PET-MAD-S 1.6 (machine-learned potential) run on LaRhSi₃ in I4mm, tetragonal, +2.4% shear strain between [100] and [001] finished: strain energy = 2.228 meV atom⁻¹, shear component of the stress tensor = 1.627 GPa
PBEsol run on AsOZr₂ in R3̄m, rhombohedral, at 7.5 GPa finished: volume per atom = 15.0 Å³ per atom